Calculated properties

titanium disilicide [Cmcm, orthorhombic], Fe diffusing by the vacancy mechanism, replacing titanium, paired with a titanium vacancy, with a < c < b by r2SCAN => Bader charge of Fe (in the lowest state) 0.25 e, magnetic moment of Fe (in the lowest state) 2.32 μB, relaxation volume (in the lowest state) -8.0 Å³, shortest Fe-Si distance (in the lowest state) 2.49 Å
Nb$_4$N$_3$ [I4/mmm, tetragonal], Fe$_\text{i}$ migration by r2SCAN => Bader charge of Fe (in the lowest state) -1.16 e, magnetic moment of Fe (in the lowest state) 0 μB, relaxation volume (in the lowest state) 11.1 Å³, shortest Fe-Nb distance (in the lowest state) 2.20 Å
Al$_3$Ni$_2$ [P$\bar{3}$m1, trigonal], Fe diffusing by the vacancy mechanism, substitutional on the Al site, paired with V_Al by r2SCAN => Bader charge of Fe (in the lowest state) 0.41 e, magnetic moment of Fe (in the lowest state) 3.16 μB, relaxation volume (in the lowest state) -5.1 Å³, shortest Fe-Ni distance (in the lowest state) 2.41 Å, shortest Fe-Al distance (in the lowest state) 2.85 Å